Simulation summary

Calculations on the aqueous cleavage of the Al-N bond of [Al(OH)3-NH2]⁻ (a cluster model of AlN in an alkali) by H2O2 (keeping its O-O bond) (3 further explicit waters, etchant at 1 mol/L, a path on which the metal first binds the new group) with DLPNO-CCSD(T)/CBS//B3LYP-D4 plus ωB97M-V/SMD solvation (remark: this method missed its lab check; the change with temperature is unreliable; the metal has fewer neighbors than in many solids, so may react far more easily than its film; the metal may hold too few waters; ωB97M-V's barriers on metals are below measured ones) yield a log10 of the Eyring rate per bond in s⁻¹ (80 °C, 1 mol/L of etchant) of 6.4.
Calculations on V on Zn's site in ZnInGaO4 [R3m] (ordered model, charge +3, no free-carrier scattering, 1e20 defects/cm³) with HSE06 (partly with r²SCAN force constants) + T-matrix and Boltzmann transport (remark: the same calculation in r2SCAN missed its lab check on dopants that give free carriers; the real, disordered material conducts heat much less well) yield a mean phonon-defect scattering rate from the mass change alone (0.5 THz) of 0.00023 ns⁻¹, a mean phonon-defect scattering rate from the mass change alone (1 THz) of 0.0039 ns⁻¹, a mean phonon-defect scattering rate from the mass change alone (1.5 THz) of 0.021 ns⁻¹, a mean phonon-defect scattering rate from the mass change alone (2 THz) of 0.080 ns⁻¹, a mean phonon-defect scattering rate from the mass change alone (3 THz) of 1.1 ns⁻¹ and a mean phonon-defect scattering rate from the mass change alone (4 THz) of 4.3 ns⁻¹.
Calculations on a C atom (bonded to 3 H and Al) of intact adsorbed AlMe2(OiPr) on clean Rh(111) (coverage 1.01 per nm²) with PBEsol ΔSCF on r²SCAN+rVV10 geometries (remark: its lab check passed, but had no case like this; partly dissociated, with a bond stretched by over 18%; at best metastable, as a reacted form is lower) yield a core-level C 1s binding energy (from the Fermi level, calibrated to one measured line) of 283.23 eV.
With transition-state theory on HSE06-D3(BJ)//r²SCAN+rVV10, we obtain for HfCl4 adsorbed on SiC (4H polytype, (0001) surface, one H bound to each top Si) (0.98 nm² cell, gas at 10 Pa) (remark: not checked against measurements; on the hexagonally stacked one of this polytype's two terraces) a log10 of the equilibrium fractional coverage by the intact molecule, ignoring reactions (250 °C) of -8.0.
Calculations on an F atom (in BF2; bonded to B; one of 2 alike) of reacted BF3 (split into BF2 (on Si) and F (on Si)) on p(2×2) asymmetric-dimer reconstruction of clean Si(100) (coverage 0.85 per nm²) with HSE06 ΔSCF on r²SCAN+rVV10 geometries (remark: not checked against measurements; other products may be lower) yield a core-level F 1s binding-energy shift (relative to F bonded to B in gaseous BF3) of -2.96 eV.
Calculations on gaseous WI3 (name: tungsten triiodide) with binary-encounter-Bethe (BEB) theory on Hartree-Fock orbitals with an ωB97M-V threshold (remark: not checked against measurements; Hartree-Fock's electronic state may differ from DFT's) yield a total electron-impact ionization cross section at 50 eV of 20.0 Å², a total electron-impact ionization cross section at 70 eV of 19.7 Å², a total electron-impact ionization cross section at 100 eV of 18.2 Å², a total electron-impact ionization cross section at 200 eV of 13.4 Å², a total electron-impact ionization cross section at 500 eV of 7.41 Å² and a total electron-impact ionization cross section at 1000 eV of 4.39 Å².
Calculations on the band of the O-H stretch of OH bonded to Si (3 modes per cell) at the reacting site before the step O-H* + Hf(OMe)4 → O-Hf(OMe)3* + MeOH on OH-terminated α-cristobalite SiO₂(101) with 4.9 single Si-OH groups per nm² (1.6 nm² cell) with rev-vdW-DF2 yield a mean length of the stretching bonds of 0.976 Å.
Calculations on the gas-phase ion-pair formation e⁻ + HfEt(NMe2) → Hf(NMe2)⁺ + C2H5⁻ + e⁻ with B2GP-PLYP-D3(BJ)//ωB97X-D3(BJ) (remark: not checked against measurements; the spin-orbit correction may lower a closed shell slightly too much) yield a thermochemical threshold energy at 0 K of 8.96 eV.
With r²SCAN, we obtain for carbon-doped germanium (Fd-3m) with a substitutional dopant concentration of 2.0×10²⁰ cm⁻³ (0.463 at.%) (periodic array of neutral dopants, at the undoped r2SCAN lattice, site symmetry -43m) (remark: not checked against measurements) a mean nearest-neighbor distance of C of 2.110 Å, a displacement of C from the lattice site of 0.00 Å and a mean nearest-neighbor distance of the replaced atom in the undoped host of 2.458 Å.
With one-shot HSE06 on r²SCAN+rVV10 orbitals and geometries, we obtain for a free-standing (011) film of 12 cation layers cut from polar orthorhombic (Pca21) HfO2 (polar axis c, 1×2 cell, with 1 × (O²⁻ added on the positive face and O²⁻ taken off on the negative face) per 74 Å² cell) (remark: not checked against measurements; the k-mesh can miss a band edge) an ionisation energy (polarization's positive face) of 6.53 eV, an ionisation energy (polarization's negative face) of 6.55 eV, an electron affinity (polarization's positive face) of 1.84 eV, an electron affinity (polarization's negative face) of 1.85 eV and a computed band gap (counting any surface states) of 4.7 eV.
With r²SCAN+rVV10, we obtain for the reaction O-H* + GaEt3 → O-GaEt2* + C2H6 (first ligand exchange) on hydroxylated rutile SnO₂(110) with terminal OH at 4.7 nm⁻² and bridging OH at 4.7 nm⁻² (1.29 nm² cell) (remark: this method missed its lab check on barriers; other bonds change too; sensitive to the slab's thickness) an activation barrier (from the adsorbed state) of 0.43 eV, a transition-state energy (relative to the separated reactants) of -0.61 eV, a reverse barrier (from the adsorbed products) of 1.83 eV and an overall barrier (largest rise from any state to a later one, desorption included) of 0.43 eV.
Calculations on an O atom (bonded to 2 Ga and 1 Zn at 1.89 to 1.97 Å) in amorphous In-Ga-Zn-O (In:Ga:Zn = 2:3:1) (defect-free, quenched sample 2) with r²SCAN (remark: such values missed their lab check; a learned potential made the glass; the sign means little, as η is near 1) yield a quadrupole coupling C_Q of ¹⁷O of -4.52 MHz and a field-gradient asymmetry η of 0.98.
Calculations on the reaction Mo(CH2CHCH2)4(g) + 12 O2(g) → Mo(s) + 12 CO2(g) + 10 H2(g) with CCSD(T) with measured sublimation enthalpies yield a reaction enthalpy at 298 K of -52.45 eV.
Calculations on B(Ge)-V(Ge) in Ge-I (at the measured lattice, charge 0, spin 1/2, about Cs symmetry, nucleus: Ge with 4 Ge at 2.44 to 2.47 Å, 4.11 Å from the atom with the most spin, mean of 2 alike) with DD-PBE0 on HSE06 geometries (remark: sensitive to the k-mesh) yield a net spin on the atom (in its Voronoi cell) of 0.036 electrons.
Calculations on O₂ on clean TiN(100) (coverage 0.86 per nm², intact) with r²SCAN+rVV10 yield a net Bader charge on the adsorbate of -1.11 e, a work function change on adsorption of 0.81 eV and a magnitude of the adsorbate's Hirshfeld spin moment of 0.00 μB.
With DFT-LDA, we obtain for HfO₂:Al (Pca2₁, 6.25% cation-site substitution, 1.56% of O sites vacant for charge balance) ((001) film at +1% biaxial strain, one quasi-random Hf30Al2O63 cell, uniform polarization reversal with oxygen crossing the cation planes, through Pbcm) (remark: not checked against measurements) a switching barrier of 156.2 meV per formula unit, an energy of the reversed state relative to the start, with the dopants left in place of 12.2 meV per formula unit and a spontaneous polarization (half the charge switched along c) of 71.4 μC/cm².